{"compound": "Zr5Co", "space_group": "P4/mmm, No. 123", "system": "+4.5% shear strain between [100] and [001]", "method": "HSE06", "lowest optical phonon at the zone centre (negative if imaginary) [cm⁻¹]": 64.71}
{"compound": "ZnInNO", "space_group": "Pmc21, No. 26", "method": "PET-OMat-S (machine-learned potential)", "volume [Å³/atom]": 14}
{"compound": "chalcopyrite GaAlAs2", "method": "HSE06", "calculated smallest direct gap [eV]": 2.107}
{"compound": "AlInGa2S4Se2", "space_group": "P1, No. 1", "system": "+1.6% uniaxial strain along [010]", "method": "HSE06", "calculated band gap [eV]": 1.7}